Crystal; Symmetry; Theory; Result
Na6RuF12; P-1; r2SCAN meta-GGA; saturation magnetic polarisation Js 0.18 T
Hg2USe2; C2/m; r2SCAN+rVV10; "saturation magnetic polarisation Js 0.21 T; spin polarization at the Fermi level 69 %"